First-principles data

According to r2SCAN+rVV10, a surface O atom (bonded to Ta, and to Zr of the adsorbate; 1.0 Å below the adsorbate-free surface's top heavy atom) beside the adsorbed product of the step O-Zr(C5H5)(NMe2)2* + H2O → O-Zr(C5H5)(NMe2)(OH)* + HNMe2 (earlier: ZrCp(NMe2)3 binds at O-H and loses NMe2 as HNMe2) on amorphous Ta2O5 with 4.7 OH per nm² (coverage 0.79 per nm²) (remark: one small patch, and a learned potential made the glass; the surface is metastable, as it has a lower form; the product may have lower forms) has a bond length O-Ta of 1.89 Å and a bond length O-Zr (to the adsorbate) of 1.97 Å.